compound  case  theory  remark  result
bare α-Al2O3(0001)  surface O atom (bonded to Al, and to Si of the adsorbate; 1.0 Å above the adsorbate-free surface's top heavy atom) beside reacted SiHCl3 (split into Cl2HSi (on Al and O) and Cl (on Al)), coverage 0.73 per nm²  r2SCAN ΔSCF on r2SCAN+rVV10 geometries  its lab check passed, but had no case like this; other products may be lower  BE(O 1s) relative to E_vac of the surface prior to adsorption (single-line experimental calibration) 536.82 eV; O 1s relative binding energy (substrate line set to zero) 1.48 eV; O 1s XPS shift due to initial-state effects, measured from the substrate's own peak 1.35 eV; ΔBE_final(O 1s) vs. substrate peak 0.13 eV
acetic acid adsorbed on β-Si3N4(0001) with 6.0 OH and 6.0 NH per nm²  coverage 0.67 × 10¹⁴ cm⁻², molecular state  r2SCAN+rVV10  the surface is metastable, as it has a lower form  smallest H-acceptor separation among surface-donated O-H···O hydrogen bonds 1.71 angstrom; largest C-O bond length change upon adsorption -0.030 angstrom; largest O-H bond length change upon adsorption 0.018 angstrom; largest adsorption-induced change in C-C bond length -0.008 angstrom
SiO2/Si(001) (model 3)  added F atom (bonded to 1 Si at 1.58 Å; 5.4 Å into the amorphous SiO2 from the interface) at an O dangling bond (backed by one Si) with F in place of the O (charge 0; 5.4 Å into the amorphous SiO2 from the interface) in a stack  r2SCAN ΔSCF on HSE06 geometries  atoms' shifts narrowly missed their lab check; one small model of the interface  F 1s core-level binding energy referenced to the Si VBM, calibrated against one measured line 686.72 eV
low quartz (silica)  C substitutional on O complexed with a B substitutional on Si, defect charge 0, C1 point symmetry  RPBE at r2SCAN's lattice  -  interatomic distance d_B–O from the defect B, averaged over 2 adjacent O atoms 1.370 angstrom; carbon–oxygen bond distance in the defect center 1.407 angstrom
oxygen-vacancy–hydrogen complex near the interface of an amorphous HfO2 film on amorphous SiO2  1.2 Å deep in a-HfO2, measured from interface 1  r²SCAN  one site in one model; a metastable level in HSE06; the glass itself may hold the carrier; the passivant doesn't stay bonded at the defect; the same calculation in HSE06 missed its lab check  +2/+1 CTL referenced to the VBM of amorphous HfO2 0.69 eV
half-monolayer (2×1) phase of O in triply coordinated sites on Mo(110)  P atom (bonded to 3 H, and to Mo of the surface) of intact adsorbed PH3, adsorption density 0.89 nm⁻²  RPBE ΔSCF on r2SCAN+rVV10 geometries  its lab check passed, but had no case like this  P 2p3/2 BE (vs. E_F, one-point calibration to experiment) 130.76 eV
amorphous InGaZnO4  O atom (bonded to 2 In, 1 Ga and 1 Zn at 1.85 to 2.43 Å), defect-free, quenched sample 6  LAK on r2SCAN geometries  such values missed their lab check; a learned potential made the glass  NQCC C_Q for ¹⁷O 2.60 MHz
reaction dmpd* + O* → CH3C(CH)CHC(CH2)CH3* + OH* on Ru(0001)  dmpd: 2,4-dimethylpentadienyl  harmonic transition-state theory on rev-vdW-DF2  this method missed its lab check on barriers  log10 of the forward reaction rate per site in s⁻¹ at unit coverages and 200 °C -1.0; log10 of the forward reaction rate per site in s⁻¹ at unit coverages and 300 °C 1.5; log10 of the forward reaction rate per site in s⁻¹ at unit coverages and 400 °C 3.2; base-10 logarithm of the per-site reverse rate constant in s⁻¹ at 300 °C and unit coverages 3.9